Computed values

compound, space group, case, functional, remark, result
TaNbO5, C2, "neutral Nb vacancy, 28-atom cell", vdW-DF, -, net spin moment of the cell 1 μB; largest spin moment on one atom 0.490 μB
LaPtSi, Fdd2, -, AM05, -, density of states within about 0.4 eV of the Fermi level 0.670 states/eV per atom
tetragonal Ag3Mg4, I4/mmm, "(100) surface, 8.3 Å thin film", HSE06, doubtful: it includes the strain energy of another functional's geometry, surface energy 0.97 J/m2
cubic Sn3Y4, I-43d, "neutral missing Y atom, 28 atoms per supercell", LDA, -, density of states within about 0.4 eV of the Fermi level 0.589 states/eV per atom
tetragonal HfFr4Te4, I-42m, "(110) surface, 5.5 Å thin film", r²SCAN, -, surface energy 0.19 J/m2
cubic hafnium vanadate, Pa-3, "Sb substitutional on Hf, 1 in every 4 substituted", r2SCAN+rVV10, -, substitution energy 7.84 eV
monoclinic GaY2Ge2, C2/m, -, PBEsol, -, volume 20.8 Å³/atom
Cu2SiSe3, Cmc21, "(100) surface, 5.7 Å film", r2SCAN+D4, doubtful: it includes the strain energy of another functional's geometry, surface energy 0.36 J/m2